Computed values

[r2SCAN molecular dynamics] rearranged form of bare monoclinic HfO2(001), then modified (O replaced by 2 Br: 2.8 per nm²), recoil ejection of Br from the surface, kick along the outward normal to the Br atom, which has 1 Br-Hf bond to the surface and is outermost, 1.06 nm² cell at 0 K (remark: not checked against measurements; the fragment may still share charge with the slab where its flight was stopped; from the kinematics of one elastic head-on hit from behind, so not a sputtering threshold): minimum He ion energy to give the threshold recoil = 30.7 eV, minimum Ne ion energy to give the threshold recoil = 8.66 eV, minimum Ar ion energy to give the threshold recoil = 6.28 eV, minimum Kr ion energy to give the threshold recoil = 5.58 eV, minimum Xe ion energy to give the threshold recoil = 5.93 eV, minimum electron energy to give the threshold recoil = 174 keV